Calculated properties

r2SCAN run on Ru2AgCu3 (010) surface (#38), 3.8 Å thin film finished: calculated E_gap = 0.0 eV
rSCAN run on Zr2B (C2/m) finished: density of states within about 0.4 eV of the Fermi energy = 0.690 states/eV per atom
PBEsol run on V4Pd4AgAu3 (#5) (remark: doubtful) finished: density of states within about 0.4 eV of the Fermi energy = 0.797 states/eV per atom, largest local magnetic moment (spin contribution) = 0.753 μ_B, ΔH_mix relative to VPdAu (C2/c) and VPdAg (C2/c) = -3.671 meV/atom
HSE06 run on In3AlSb2As2 (#38) finished: calculated E_gap = 0.3 eV
SevenNet-l3i5 (machine-learned potential) run on TaCo2 (#227), Cr-for-Co substitution (CrCo), 1 in every 16 substituted finished: ΔE_sub = -0.1 eV
PET-OMAD-S (machine-learned potential) run on ZrIn2Ga (#139) finished: isotropic shear modulus μ (Hill approximation) = 58.61 GPa, VRH Young's modulus = 144.5 GPa, elastic stiffness constant C11 = 159.4 GPa, elastic stiffness constant C12 = 84.93 GPa, elastic stiffness constant C13 = 39.22 GPa, elastic stiffness constant C33 = 168.8 GPa
HSE06 run on La2PdZn4Ga3 (#115), neutral La vacancy (VLa), 30-atom supercell finished: density of states within about 0.4 eV of the Fermi energy = 0.337 states/eV per atom
r2SCAN+rVV10 run on orthorhombic YInO3 (100) surface, 8.7 Å thin film finished: EA = 3.7 eV